According to r2SCAN+SOC, SrAuAs [P-6m2] has a mean density of states in a window of roughly ±0.4 eV centred on E<sub>F</sub> of 0.107 states/eV per atom.

According to DFT (PBEsol), VMoSi4 [Cmme] (remark: doubtful) has a Hill shear modulus of 157.0 GPa, a ν (Hill average) of 0.192, a polycrystalline longitudinal sound velocity of 8.606 km/s, a v<sub>t</sub> (polycrystal) of 5.315 km/s and a Debye temperature derived from elastic moduli of 744.0 K.

At the DFT (PBEsol) level, Sr6Pt2Pd [P-31m] shows a lowest optical phonon frequency at Γ (imaginary shown as negative) of 48.35 cm⁻¹.

According to PET-MAD-S 1.6 (machine-learned potential), Ba substituting for Fr (BaFr) in Fr<sub>2</sub>AgAsBr<sub>6</sub> [Fm-3m] (substitution level 1/8) has a substitution energy of -1.14 eV.

At the DFT (PBEsol) level, the (010) surface of RhSbO4 [P21/c] (4.6 Å film) shows a surface formation energy of 1.14 J/m2.

According to hybrid DFT (HSE06), ordered Mn<sub>3</sub>Si<sub>0.25</sub>Ge<sub>0.75</sub> [Pm-3m] (remark: doubtful) has a cell volume per atom of 16.0 Å³ per atom.

According to PET-OMat-S (machine-learned potential), Ti<sub>2</sub>Rh(001) surface [I4/mmm] (slab thickness = 4.8 Å) has a surface formation energy of 2.28 J/m2.

According to DFT (LDA), Pt substituting for Co (PtCo) (12-fold site) in Co<sub>2</sub>Al<sub>5</sub> [P6<sub>3</sub>/mmc] (substitution level 1/8) has a mean density of states in a window of roughly ±0.4 eV centred on E<sub>F</sub> of 0.273 states/eV per atom.

At the DFT (PBEsol) level, KMnCl<sub>3</sub>(101) surface [P4/mbm] (slab thickness = 8.1 Å) (remark: not the ground state) shows a calculated bandgap energy of 2.19 eV.

According to mBEEF, PdNi<sub>5</sub>Te<sub>8</sub> [F-43m] has a mean density of states in a window of roughly ±0.4 eV centred on E<sub>F</sub> of 0.567 states/eV per atom.

According to hybrid DFT (HSE06), NaLiTe(100) surface [Pnma] (slab thickness = 11.4 Å) has an ionization potential (IP) of 5.88 eV.

At the HISS level, Nb<sub>6</sub>Mn<sub>5</sub>Ru(001) surface [Immm] (slab thickness = 6.5 Å) shows a magnetization M of 0.66 μB per atom.